Simulation summary

## InAlCTe(112̄0) surface (#160), 3.9 Å thick layer
LDA results
electron affinity: 3.79 eV

## Pd, (111) film, about 9 Å thick, with Co for the outermost Pd
PBE results
work function: 4.78 eV

## Ag₂BrI(100) surface (#12), 12.8 Å thick layer
revPBE results
remark: doubtful: the cells may differ in a second way, such as a distortion that only some of them made, so their differences needn't come from the stated change
calculated smallest direct gap: 1.339 eV

## Li₂RhPtGa₄(101̄0) surface (#166), 5.0 Å thick layer
PBE results
surface energy: 0.92 J/m²

## InI(010) surface (#63), 6.2 Å thick layer
SCAN results
remark: doubtful: it includes the strain energy of another functional's geometry
surface energy: 0.10 J/m²

## griceite (LiF), neutral fluorine vacancy, supercell of 32 atoms
LDA results
calculated widest gap near the Fermi level: 5.989 eV
calculated gap between filled and empty levels: 1.004 eV
experimental value: undoped LiF (Fm-3m): band gap 13.6 eV (direct, at zone centre)

## AlB2-type HfB2 (P6/mmm)
revPBE results
density of states within about 0.4 eV of the Fermi level: 0.091 states/eV per atom

## alpha-SnO, ultrathin sheet, 3 ML
LDA results
electron affinity: 4.08 eV
experimental value: SnO (P4/nmm): electron affinity 3.8 eV (printed film about 4 nm thick, UPS)

## B2 CoFe (Pm-3m), (110) surface, 9.9 Å film
PBEsol results
density of states within about 0.2 eV of the Fermi level: 0.685 states/eV per atom
largest spin moment on one atom: 2.829 μB

## Ti₂CoPtSi₂(010) surface (#11), 3.7 Å thick layer
PBE results
remark: doubtful: it includes the strain energy of another functional's geometry
surface energy: 2.22 J/m²

## TaNb(110) surface (#221), 7.0 Å thick layer
PBEsol results
density of states within about 0.2 eV of the Fermi level: 1.182 states/eV per atom

## TaCu (R-3m), neutral Cu-on-Ta antisite, 32-atom cell, Cu-rich
SevenNet-l3i5 (machine-learned potential) results
formation energy: -0.03 eV

## ZnGeN₂(112̄0) surface (#156), 7.9 Å thick layer
PBEsol results
calculated band gap: 0.18 eV
experimental value: bulk ZnGeN2 (Pna21): band gap 3.3 eV (approximate value)

## CoNiSnSi (P4mm)
PBE results
mean Fermi velocity: 3.202 10⁵ m/s

## Ge4STe3 (Pm), neutral Ge vacancy (next to 2 S and 2 Te), 32-atom cell
PBEsol results
calculated gap between filled and empty levels: 0.000 eV
calculated widest gap near the Fermi level: 0.213 eV

## Fe6AlAsN2 (I-42m), (100) surface, 7.8 Å film
PBEsol results
net magnetic moment: 0.95 μB per atom

## Ge₂SiC (#8), neutral carbon vacancy (site 1 of 2), 32-atom supercell, referenced to the pure elements
PET-MAD-S 1.6 (machine-learned potential) results
formation energy: 1.03 eV

## Hf₂SnS₆ (#12), ultrathin sheet, 2 ML
optB88-vdW results
cleavage energy: 0.39 J/m²

## In₆AlBN₂P₆ (#44)
PBE results
volume: 20.9 Å³ per atom

## YIn₂AlO₆ (#146)
SevenNet-0 (machine-learned potential) results
elastic constant C44: 64.35 GPa
highest zone-centre vibration of the computed cell: 601.9 cm⁻¹
energy of mixing from Y3AlO6 and In3AlO6 in the R3 structure: 7.736 meV/atom
Poisson's ratio (Hill average): 0.323
longitudinal speed of sound in a polycrystal: 6.469 km/s
transverse speed of sound in a polycrystal: 3.305 km/s

## Mo₆AlSi (#200), neutral aluminum vacancy, 32-atom supercell, referenced to the pure elements
PET-MAD-S 1.6 (machine-learned potential) results
formation energy: 3.89 eV

## AlInGa2O6 (R3)
PBEsol results
volume: 10.1 Å³ per atom

## Be₃LaYAs₄ (#187)
PBEsol results
bulk modulus: 65 GPa

## Li₂MgAg₄Zn (#166), neutral lithium-on-magnesium antisite, supercell of 32 atoms
PBE results
mean outward shift of the defect site's first shell of neighbours: -0.029 Å
largest shift of a host atom: 0.064 Å